Calculated properties

GGA-PBEsol run on NiAl (nickel monoaluminide) [Pm-3m], atomic H adsorbate on the (110)-oriented surface, unreconstructed, with the step along [1-11], on the vicinal (5 4 -1) surface with terraces 10.5 Å wide, one H per 9.9 Å of step, with H in the terrace's middle, bonded to 2 Ni of the terrace finished: height above the unrelaxed terrace = 0.89 Å, shortest H-Ni distance = 1.67 Å
GGA-PBEsol run on Cu (copper) [Fm-3m], foreign Au atom on the (100) crystal face, unreconstructed, with the step along [011], on the vicinal (9 -1 1) surface with terraces 11.4 Å wide, one Au per 7.6 Å of step, with Au as an adatom on the terrace finished: height above the unrelaxed terrace = 1.76 Å, shortest Au-Cu distance = 2.53 Å